Sr4PaNp3N8 (space group R-3m) was studied in DFT-r2SCAN, where its occupation n_6d per Pa atom equals 2.0, its Pa 6d-band center vs. EF (occupied states) equals -3.47 eV, its occupation n_5f per Pa atom equals 1.5, its Pa 5f-band center vs. EF (occupied states) equals -2.36 eV, its occupation n_6d per Np atom equals 1.7 and its Np 6d-band center vs. EF (occupied states) equals -3.26 eV. Br6 Ga1 U1 (space group C2/m) was studied in r2SCAN+rVV10, where its occupation n_4s per Ga atom equals 1.9, its centroid of the occupied Ga 4s PDOS (E_VBM = 0) equals -2.96 eV, its occupation n_4p per Ga atom equals 1.0, its occupation n_6d per U atom equals 2.5, its occupation n_5f per U atom equals 2.8 and its centroid of the occupied U 5f PDOS (E_VBM = 0) equals -1.23 eV.